Computed values

When NaIF in I4/mmm is calculated with HSE, the computed lowest direct bandgap is 1.567 eV.
We ran mTASK on BaNa2S2 in P-3m1 and found that its computed bandgap is 5.4 eV.
When Tl2CuAgS4 in I-42m is calculated with TPSSh, the computed bandgap is 0.2 eV.
When NaLi2As in Fm-3m is calculated with GGA-PBEsol, the lowest optical phonon frequency at Γ (imaginary shown as negative) is 156.2 cm-1, the average ε_∞ is 7.945, the zero-frequency electronic refractive index (directional average) is 2.819 and the n_e − n_o is 0.000.
We ran GGA-PBEsol on NiRuSi2 in P4mm and found that its c-axis Drude plasma frequency is 3.802 eV, its direction-averaged ρλ is 18.33 10⁻¹⁶ Ω m², its in-plane ρ_0 × λ (⊥ c) is 21.33 10⁻¹⁶ Ω m², its c-axis resistivity–mean free path product is 14.30 10⁻¹⁶ Ω m² and its ν_H is 0.322.
We ran r²SCAN on Ba4Se3Te in I4/mmm and found that its lowest optical phonon frequency at Γ (imaginary shown as negative) is 49.37 cm-1, its average ε_∞ is 4.908, its zero-frequency electronic refractive index (directional average) is 2.215 and its n_e − n_o is 0.000.
When YScO4 in Cm (at 6 GPa) is calculated with M06-SX, the computed bandgap is 6.0 eV.
We ran r²SCAN on B33 NiTi in Cmcm (-0.5% biaxial strain in the (001) plane) and found that its computed bandgap is 0.0 eV. When unstrained NiTi (austenite, Pm-3m) is measured, the band gap is 0 eV (metallic, no gap).
We ran GGA-PBEsol on antiperovskite InTi3N and found that its volume per atom is 14 Å^3/atom.
We ran GGA-PBEsol on BeRb4As2 in R-3m and found that its heat of formation is -0.4 eV/atom.
When Ti2Ni5Pd in C222 is calculated with PET-OMat-S (machine-learned potential), the volume per atom is 12 Å^3/atom.
When ZnCa2O3 in Immm is calculated with rigid-ion Morse (force field), the bulk modulus B_0 is 117 GPa.
We ran PET-MAD-S 1.6 (machine-learned potential) on HfNbC in P3m1 (remark: without LO-TO splitting) and found that its top zone-centre optical mode is 551 cm-1.
When TaMoC2 in P63/mmc (at the lattice parameters of MoVC2) is calculated with r²SCAN, the phonon-limited basal-plane resistivity at 300 K is 22.24 uOhm cm, the ρ_c (phonon-limited, 300 K) is 52.73 uOhm cm, the λ is 0.699 and the electronic mean free path ℓ at 300 K is 3.494 nm.
When zinc-blende CdSe in F-43m is calculated with HSE, the computed bandgap is 1.5 eV. As measured, it has a band gap of 1.71 eV (zinc blende).
We ran PET-OMat-S (machine-learned potential) on CuAg2SbTe4 in I-42m and found that its heat of formation is 0.0 eV/atom.